Calculated properties

2H-AlN, substitutional mercury on the aluminum site, in its lowest form at each charge by hybrid DFT (HSE06) (remark: not checked against measurements) → defect level E(0/-1) − E_v, hydrostatic strain with ΔV/V₀ = -1.5% 1.242 eV, defect level E(0/-1) − E_v, hydrostatic strain with ΔV/V₀ = +1.5% 1.220 eV, Fermi level above E_V at which the stable charge state changes between 0 and -1, with -2% biaxial strain in the (001) plane 1.292 eV, Fermi level above E_V at which the stable charge state changes between 0 and -1, with +2% biaxial strain in the (001) plane 1.130 eV, thermodynamic transition level (0/-1) relative to the valence band maximum, uniaxial stress along [100] giving -1% strain, energetically preferred orientation 1.249 eV, thermodynamic transition level (0/-1) relative to the valence band maximum, uniaxial stress along [100] giving +1% strain, energetically preferred orientation 1.213 eV
cubic BAs (F-43m), C on As's site next to interstitial H, in its lowest form at each charge by hybrid DFT (HSE06) (remark: not checked against measurements) → defect level E(0/-1) − E_v, hydrostatic strain with ΔV/V₀ = -1.5% 1.211 eV, defect level E(0/-1) − E_v, hydrostatic strain with ΔV/V₀ = +1.5% 1.173 eV, (0/-1) transition level above the valence band maximum under -2% biaxial (001) in-plane strain, for the lowest-energy orientation 1.110 eV, (0/-1) transition level above the valence band maximum under +2% biaxial (001) in-plane strain, for the lowest-energy orientation 0.949 eV, thermodynamic transition level (0/-1) relative to the valence band maximum, uniaxial stress along [110] giving -1% strain, energetically preferred orientation 1.100 eV, thermodynamic transition level (0/-1) relative to the valence band maximum, uniaxial stress along [110] giving +1% strain, energetically preferred orientation 1.102 eV
wurtzite GaN (P63mc), vacancy of Ga next to interstitial H, in its lowest form at each charge by hybrid DFT (HSE06) (remark: the spin is unsure; not checked against measurements) → defect level E(0/-1) − E_v, hydrostatic strain with ΔV/V₀ = -1.5% 1.303 eV, defect level E(0/-1) − E_v, hydrostatic strain with ΔV/V₀ = +1.5% 1.332 eV, Fermi level above E_V at which the stable charge state changes between 0 and -1, with -2% biaxial strain in the (001) plane 1.184 eV, Fermi level above E_V at which the stable charge state changes between 0 and -1, with +2% biaxial strain in the (001) plane 1.283 eV, thermodynamic transition level (0/-1) relative to the valence band maximum, uniaxial stress along [100] giving -1% strain, energetically preferred orientation 1.261 eV, thermodynamic transition level (0/-1) relative to the valence band maximum, uniaxial stress along [100] giving +1% strain, energetically preferred orientation 1.302 eV
alpha-Al2O3, substitutional silver on the aluminum site, in its lowest form at each charge by hybrid DFT (HSE06) (remark: the supercell may bias an open shell's anisotropy; not checked against measurements) → defect level E(0/-1) − E_v, hydrostatic strain with ΔV/V₀ = -1.5% 2.976 eV, defect level E(0/-1) − E_v, hydrostatic strain with ΔV/V₀ = +1.5% 2.850 eV, Fermi level above E_V at which the stable charge state changes between 0 and -1, with -2% biaxial strain in the (001) plane 3.022 eV, Fermi level above E_V at which the stable charge state changes between 0 and -1, with +2% biaxial strain in the (001) plane 2.593 eV, thermodynamic transition level (0/-1) relative to the valence band maximum, uniaxial stress along [100] giving -1% strain, energetically preferred orientation 2.900 eV, thermodynamic transition level (0/-1) relative to the valence band maximum, uniaxial stress along [100] giving +1% strain, energetically preferred orientation 2.824 eV
InGaZnO4 (P2/m), vanadium (V, which isn't a vacancy) on Ga's site, with its cations ordered, in its lowest form at each charge by hybrid DFT (HSE06) (remark: the supercell may bias an open shell's anisotropy; not checked against measurements) → defect level E(+2/+1) − E_v, hydrostatic strain with ΔV/V₀ = -1.5% 1.486 eV, defect level E(+2/+1) − E_v, hydrostatic strain with ΔV/V₀ = +1.5% 1.597 eV, Fermi level above E_V at which the stable charge state changes between +2 and +1, with -2% biaxial strain in the (001) plane 1.622 eV, Fermi level above E_V at which the stable charge state changes between +2 and +1, with +2% biaxial strain in the (001) plane 1.480 eV, Fermi level above E_V at which the stable charge state changes between +2 and +1, at -1% strain under uniaxial stress along [100] 1.541 eV, Fermi level above E_V at which the stable charge state changes between +2 and +1, at +1% strain under uniaxial stress along [100] 1.539 eV
diamond cubic Si (Fd-3m), Nb on Si's site, in its lowest form at each charge by hybrid DFT (HSE06) → defect level E(+1/0) − E_v, hydrostatic strain with ΔV/V₀ = -1.5% 0.503 eV, defect level E(+1/0) − E_v, hydrostatic strain with ΔV/V₀ = +1.5% 0.318 eV, (+1/0) transition level above the valence band maximum under -2% biaxial (001) in-plane strain, for the lowest-energy orientation 0.391 eV, (+1/0) transition level above the valence band maximum under +2% biaxial (001) in-plane strain, for the lowest-energy orientation 0.050 eV, thermodynamic transition level (+1/0) relative to the valence band maximum, uniaxial stress along [110] giving -1% strain, energetically preferred orientation 0.407 eV, thermodynamic transition level (+1/0) relative to the valence band maximum, uniaxial stress along [110] giving +1% strain, energetically preferred orientation 0.377 eV
ordered Hf0.5Zr0.5O2 (Pc), oxygen-site vacancy complexed with the hydrogen interstitial, an ordered alloy, in its lowest form at each charge by hybrid DFT (HSE06) (remark: the supercell may bias an open shell's anisotropy; not checked against measurements) → defect level E(-2/-3) − E_v, hydrostatic strain with ΔV/V₀ = -1.5% 5.437 eV, defect level E(-2/-3) − E_v, hydrostatic strain with ΔV/V₀ = +1.5% 5.379 eV, Fermi level above E_V at which the stable charge state changes between -2 and -3, with -2% biaxial strain in the (001) plane 5.465 eV, Fermi level above E_V at which the stable charge state changes between -2 and -3, at -1% strain under uniaxial stress along [100] 5.354 eV, Fermi level above E_V at which the stable charge state changes between -2 and -3, at +1% strain under uniaxial stress along [100] 5.447 eV
4H-SiC (P6_3mc), substitutional boron on the carbon site complexed with substitutional oxygen on the carbon site, in its lowest form at each charge by hybrid DFT (HSE06) (remark: not checked against measurements) → defect level E(+1/0) − E_v, hydrostatic strain with ΔV/V₀ = -1.5% 2.475 eV, defect level E(+1/0) − E_v, hydrostatic strain with ΔV/V₀ = +1.5% 2.364 eV, Fermi level above E_V at which the stable charge state changes between +1 and 0, with +2% biaxial strain in the (001) plane 2.035 eV, thermodynamic transition level (+1/0) relative to the valence band maximum, uniaxial stress along [100] giving -1% strain, energetically preferred orientation 2.339 eV, thermodynamic transition level (+1/0) relative to the valence band maximum, uniaxial stress along [100] giving +1% strain, energetically preferred orientation 2.278 eV
alpha-quartz SiO2 (P3_221), substitutional chromium on the silicon site, in its lowest form at each charge by hybrid DFT (HSE06) (remark: the supercell may bias an open shell's anisotropy; not checked against measurements) → defect level E(0/-1) − E_v, hydrostatic strain with ΔV/V₀ = -1.5% 4.654 eV, defect level E(0/-1) − E_v, hydrostatic strain with ΔV/V₀ = +1.5% 4.584 eV, Fermi level above E_V at which the stable charge state changes between 0 and -1, with -2% biaxial strain in the (001) plane 4.741 eV, Fermi level above E_V at which the stable charge state changes between 0 and -1, with +2% biaxial strain in the (001) plane 4.475 eV, thermodynamic transition level (0/-1) relative to the valence band maximum, uniaxial stress along [100] giving -1% strain, energetically preferred orientation 4.626 eV, thermodynamic transition level (0/-1) relative to the valence band maximum, uniaxial stress along [100] giving +1% strain, energetically preferred orientation 4.562 eV
tetragonal GeO2, substitutional arsenic on the germanium site complexed with substitutional fluorine on the oxygen site, in its lowest form at each charge by hybrid DFT (HSE06) (remark: the pair may not be bound; its two charges lie on unlike sites or axes; not checked against measurements) → defect level E(+2/0) − E_v, hydrostatic strain with ΔV/V₀ = -1.5% 2.857 eV, defect level E(+2/0) − E_v, hydrostatic strain with ΔV/V₀ = +1.5% 2.672 eV, Fermi level above E_V at which the stable charge state changes between +2 and 0, with -2% biaxial strain in the (001) plane 2.901 eV, Fermi level above E_V at which the stable charge state changes between +2 and 0, with +2% biaxial strain in the (001) plane 2.711 eV, Fermi level above E_V at which the stable charge state changes between +2 and 0, at -1% strain under uniaxial stress along [100] 2.782 eV, Fermi level above E_V at which the stable charge state changes between +2 and 0, at +1% strain under uniaxial stress along [100] 2.754 eV
monoclinic ZrO2 (P21/c), Au on Zr's site, in its lowest form at each charge by hybrid DFT (HSE06) (remark: the supercell may bias an open shell's anisotropy; not checked against measurements) → defect level E(+2/+1) − E_v, hydrostatic strain with ΔV/V₀ = -1.5% 0.346 eV, defect level E(+2/+1) − E_v, hydrostatic strain with ΔV/V₀ = +1.5% 0.383 eV, Fermi level above E_V at which the stable charge state changes between +2 and +1, with -2% biaxial strain in the (001) plane 0.372 eV, Fermi level above E_V at which the stable charge state changes between +2 and +1, with +2% biaxial strain in the (001) plane 0.413 eV, Fermi level above E_V at which the stable charge state changes between +2 and +1, at -1% strain under uniaxial stress along [100] 0.390 eV, Fermi level above E_V at which the stable charge state changes between +2 and +1, at +1% strain under uniaxial stress along [100] 0.318 eV
bixbyite In2O3 (Ia-3), substitutional vanadium on the indium site, in its lowest form at each charge by hybrid DFT (HSE06) (remark: the supercell may bias an open shell's anisotropy; not checked against measurements) → defect level E(+2/+1) − E_v, hydrostatic strain with ΔV/V₀ = -1.5% 1.485 eV, defect level E(+2/+1) − E_v, hydrostatic strain with ΔV/V₀ = +1.5% 1.589 eV, (+2/+1) transition level above the valence band maximum under -2% biaxial (001) in-plane strain, for the lowest-energy orientation 1.461 eV, (+2/+1) transition level above the valence band maximum under +2% biaxial (001) in-plane strain, for the lowest-energy orientation 1.619 eV, thermodynamic transition level (+2/+1) relative to the valence band maximum, uniaxial stress along [110] giving -1% strain, energetically preferred orientation 1.531 eV, thermodynamic transition level (+2/+1) relative to the valence band maximum, uniaxial stress along [110] giving +1% strain, energetically preferred orientation 1.565 eV
sphalerite (ZnS), sulfur-site vacancy complexed with the hydrogen interstitial, in its lowest form at each charge by hybrid DFT (HSE06) (remark: not checked against measurements) → defect level E(+1/-1) − E_v, hydrostatic strain with ΔV/V₀ = -1.5% 2.551 eV, defect level E(+1/-1) − E_v, hydrostatic strain with ΔV/V₀ = +1.5% 2.647 eV, (+1/-1) transition level above the valence band maximum under -2% biaxial (001) in-plane strain, for the lowest-energy orientation 2.422 eV, (+1/-1) transition level above the valence band maximum under +2% biaxial (001) in-plane strain, for the lowest-energy orientation 2.533 eV, thermodynamic transition level (+1/-1) relative to the valence band maximum, uniaxial stress along [110] giving -1% strain, energetically preferred orientation 2.545 eV, thermodynamic transition level (+1/-1) relative to the valence band maximum, uniaxial stress along [110] giving +1% strain, energetically preferred orientation 2.584 eV
β-Si3N4 (P63/m), C on N's site, in its lowest form at each charge by hybrid DFT (HSE06) (remark: the supercell may bias an open shell's anisotropy; not checked against measurements) → defect level E(+1/0) − E_v, hydrostatic strain with ΔV/V₀ = -1.5% 1.207 eV, defect level E(+1/0) − E_v, hydrostatic strain with ΔV/V₀ = +1.5% 1.074 eV, Fermi level above E_V at which the stable charge state changes between +1 and 0, with -2% biaxial strain in the (001) plane 1.060 eV, Fermi level above E_V at which the stable charge state changes between +1 and 0, with +2% biaxial strain in the (001) plane 1.278 eV, thermodynamic transition level (+1/0) relative to the valence band maximum, uniaxial stress along [100] giving -1% strain, energetically preferred orientation 1.121 eV, thermodynamic transition level (+1/0) relative to the valence band maximum, uniaxial stress along [100] giving +1% strain, energetically preferred orientation 1.154 eV
β-Ga2O3 (C2/m), substitutional beryllium on the gallium site, in its lowest form at each charge by hybrid DFT (HSE06) (remark: the supercell may bias an open shell's anisotropy; not checked against measurements) → defect level E(0/-1) − E_v, hydrostatic strain with ΔV/V₀ = -1.5% 1.192 eV, defect level E(0/-1) − E_v, hydrostatic strain with ΔV/V₀ = +1.5% 1.216 eV, Fermi level above E_V at which the stable charge state changes between 0 and -1, with -2% biaxial strain in the (001) plane 1.271 eV, Fermi level above E_V at which the stable charge state changes between 0 and -1, with +2% biaxial strain in the (001) plane 1.047 eV, Fermi level above E_V at which the stable charge state changes between 0 and -1, at -1% strain under uniaxial stress along [100] 1.219 eV, Fermi level above E_V at which the stable charge state changes between 0 and -1, at +1% strain under uniaxial stress along [100] 1.184 eV
BN (F-43m), C on B's site next to a vacancy of N, in its lowest form at each charge by hybrid DFT (HSE06) (remark: the pair may not be bound; not checked against measurements) → defect level E(+2/+1) − E_v, hydrostatic strain with ΔV/V₀ = -1.5% 2.469 eV, defect level E(+2/+1) − E_v, hydrostatic strain with ΔV/V₀ = +1.5% 2.582 eV, (+2/+1) transition level above the valence band maximum under -2% biaxial (001) in-plane strain, for the lowest-energy orientation 2.294 eV, (+2/+1) transition level above the valence band maximum under +2% biaxial (001) in-plane strain, for the lowest-energy orientation 2.459 eV, thermodynamic transition level (+2/+1) relative to the valence band maximum, uniaxial stress along [110] giving -1% strain, energetically preferred orientation 2.390 eV, thermodynamic transition level (+2/+1) relative to the valence band maximum, uniaxial stress along [110] giving +1% strain, energetically preferred orientation 2.457 eV